Simulation summary

compound	case	theory	remark	result
a-Al2O3 slab with 7.2 surface OH per nm²	reaction Mo(MeCp)(CO)2(NO) → Mo(MeCp)(CO)(NO)* + CO (Mo(MeCp)(CO)2(NO) = dicarbonyl(methylcyclopentadienyl)(nitrosyl)molybdenum) at a full inhibitor layer of bis(dimethylamino)dimethylsilane (bound by SiMe2(NMe2)2 + H* → SiC4H12N* + C2H7N; 1.8 per nm²), 1.11 nm² surface unit cell	r²SCAN+rVV10	not checked against measurements; an unconfirmed saddle; one patch of a glass that a learned potential made; the slab has a lower form	ΔE‡ relative to the separated reactants 1.35 eV; energy barrier with respect to the adsorbed state 2.00 eV; shift of the transition-state energy by the inhibitor, inhibited less uninhibited surface, each at its best site 1.25 eV
bare Ru(0001)	reaction Ru(tmm)(CO)3 → C7H5O3Ru* + H* (by C-H scission; Ru(tmm)(CO)3 = tricarbonyl(trimethylenemethane)ruthenium) at a full inhibitor layer of CF3COOH (bound by CF3COOH → C2O2F3* + ½ H2; 6.3 per nm²), less one molecule per cell,, 1.57 nm² cell	r²SCAN+rVV10	not checked against measurements; the inhibitors move aside, over an unknown barrier; the top may be a constrained point on the way into the layer	ΔE‡ relative to the separated reactants 1.56 eV; shift of the transition-state energy by the inhibitor, inhibited less uninhibited surface, each at its best site 5.19 eV
hydroxylated (101) face of α-cristobalite (SiO2) bearing 4.9 Q³ silanols per nm²	etch step (*O)3TiF + HF(g) + H2O(g) → (*O)2TiF2···*OH + H2O(g) (HF adding across the Ti-O back bond, with H2O as the proton's relay; Ti in place of the reacting Si atom), 1.63 nm² supercell	r²SCAN+rVV10	this method missed its lab check on barriers	saddle-point energy relative to the separated-reactant asymptote -1.43 eV; reverse activation barrier with respect to the adsorbed final state 0.15 eV
β-Si3N4(0001) with 6.0 NH2 and 6.0 NH per nm²	reaction N-H* + Si2Cl6 → N-SiCl3* + SiHCl3 (first ligand exchange; SiCl3 = trichlorosilyl), 1.50 nm² cell	RPBE//r²SCAN+rVV10	r2SCAN+rVV10 missed its lab check on barriers; a higher saddle may lie on the way	ΔETS with reactants at infinite separation as reference 2.18 eV; Eb,rev referenced to the adsorbed products 2.19 eV